First-principles data

crystal	space group	system	method	remark	result
Cu₂GaAlSe₃S	P1	-	DFT-HSE06	-	heat of formation -0.8 eV/atom
CaMnS2O8	C2/m	-	r2SCAN+rVV10	-	heat of formation -2.1 eV/atom
Zn5Pb	R32	-	DFT-PBEsol	-	cell volume per atom 18 Å3/atom
In4GaP3Sb2	R3m	at 8 GPa	DFT-r2SCAN	-	unit-cell parameter a 4.126 Å; c lattice constant 51.45 Å; density ρ 5.684 g/cm³; average nearest-neighbor distance 2.498 Å; distance from antimony to the closest atom in its first coordination shell 2.556 Å; longest Sb–X distance (X = first-shell neighbor) 2.711 Å
Y-Ag-Zn compound YAg₂Zn₂	I4/mmm	+2.4% biaxial strain in (110), no Poisson relaxation	DFT-r2SCAN	without LO-TO splitting	highest optical phonon frequency at Γ 205 cm^-1
In2GaAlN4	P3m1	-	DFT-PBEsol	-	cell volume per atom 13 Å3/atom
InGa₅Sb₆ (indium gallium antimonide)	P3m1	-	DFT-r2SCAN	doubtful: the gap is so narrow that the bands may be crossed or inverted	calculated electronic band gap 0.1 eV
Hg₂GeTe₄	I4̄	-	vdW-DF3-opt1	-	cell volume per atom 32 Å3/atom
Zn-Li compound ZnLi₃	Pm3̄m	-	DFT-HSE06	-	lowest optical-branch frequency at the BZ center (negative for an imaginary mode) 177.9 cm^-1
InSbS	P2₁/m	cell parameters taken from InAsS	DFT-PBEsol	-	N(E) within ~0.2 eV of EF 0.270 states/eV per atom
Sr₄SbPBr₂	I4̄m2	-	PET-OMAD-S (machine-learned potential)	-	transverse wave speed cT in a polycrystalline solid 2.029 km/s; Debye characteristic temperature from elastic data 209.3 K
Ni₆GaAs (nickel gallium arsenide)	P4/mmm	-	DFT-PBEsol	doubtful	ab-plane electron-phonon resistivity at 300 K 41.75 μΩ cm; phonon contribution to the c-axis resistivity at 300 K 42.97 μΩ cm; EPC constant λ 0.127; electron mean free path (EMFP) at 300 K 7.137 nm
TaPt2	Immm	+2.4% shear strain between [100] and [010]	DFT-HSE06	without LO-TO splitting	highest optical phonon frequency at Γ 175 cm^-1
Ni3N	P6322	-1.2% biaxial strain in the (10-10) plane	WC	-	N(E) within ~0.2 eV of EF 0.595 states/eV per atom
MnPtCl₆ (manganese platinum chloride)	R3̄	-	LDA+U	-	net magnetic moment μ 0.0 μB per atom
CaNiSiGe₂	I4mm	cell parameters taken from CaPtSiGe₂	DFT-PBEsol	-	ρ(300 K) 22 μΩ cm